| Formula | Space group | System | Method | Result |
|---|---|---|---|---|
| CoNi3Si4 | R3 | -3% biaxial strain in the (0001) plane | DFT (PBE) | out-of-plane strain normal to (0001) 2.992 % |
| Al2PAs | R3m | - | DFT (PBEsol) | shear sound speed (polycrystalline) 3.723 km s⁻¹; elastic Debye temperature θ_D 442.7 K |
| Ag2BeSiO4 | Pc | - | MACE-MPA-0 (machine-learned potential) | mean atomic volume 11.6 Å3/atom |
| tetragonal perovskite BaPbO3 | - | - | r2SCAN meta-GGA | calculated bandgap 0.23 eV |